Computed values

CoMn4V3 (space group Im-3m) | r2SCAN | average volume per atom 12.9 Å3/atom
(02-21)-oriented Ru4WSc3 surface (space group R-3m) | r2SCAN | surface energy 2.57 J m-2
(100)-oriented Pd2SiSe4 surface (space group I4/m), slab: large | the study of adsorption in HSE06 (starting from r2SCAN's structures) | adsorption energy E_ads of CO calculated with the HSE06 hybrid functional -1.28 eV
TiSc4N5 (space group I4/mmm) | r2SCAN | calculated bandgap energy 0.00 eV
(01-18)-oriented Ta3YC4 surface (space group R-3m) | r2SCAN (remark: on (01−18), with the saddle 0.27 eV below the gas) | activation barrier Ea for dissociative adsorption of NH3(g) calculated with the r2SCAN functional 0.00 eV
(100)-oriented rock-salt MnO surface (space group Fm-3m) | the study of adsorption in HSE06+D4 (starting from r2SCAN's structures) | HSE06-D4 adsorption energy of CO -0.31 eV | HSE06-D4 adsorption energy of H2O -0.54 eV | HSE06-D4 relative adsorption energy ΔΔE_ads(CO − H2O) 0.23 eV
HgLiBO3 (space group C2/c) | r2SCAN | B0 70 GPa
CsLa2Ir2Si7 (space group Cmcm) | r2SCAN | calculated density 6.53 g cm⁻³ | cohesive energy 5.33 eV atom⁻¹ | total DOS at the Fermi energy 0.33 per eV per atom
Pt2Ge (space group I4/mmm), (112) surface | r2SCAN | surface energy 1.28 J m-2
Al3AsTe3 (space group C2221) | r2SCAN+rVV10 | calculated density 4.45 g cm⁻³ | decomposition energy (negative if stable) 13 meV/atom | cohesive energy 3.64 eV atom⁻¹
Bi3La2Ba2 (space group R-3m) | r2SCAN | calculated lowest direct bandgap 0.27 eV
Sn2AlLiF12 (space group P-31c) | r2SCAN | calculated density 4.21 g cm⁻³ | decomposition energy (negative if stable) 12 meV/atom | cohesive energy 4.42 eV atom⁻¹